Simulation summary

1. a-SiN₁.₃₃₃, interstitial carbon, site average: HSE (remark: this method missed its lab check in oxides; a learned potential made the glass; only 2 of 6 sites gave a value) vertical charge transition level above the VBM, charge -3 to -2 1.15 eV, vertical trap depth below the conduction band edge for q = -3 → -2 3.16 eV
2. amorphous HfO2, interstitial Ag, mean over sites: HSE (remark: this method missed its lab check; a learned potential made the glass; only 1 of 6 sites gave a value) vertical charge transition level above the VBM, charge +3 to +2 2.46 eV, vertical trap depth below the conduction band edge for q = +3 → +2 2.97 eV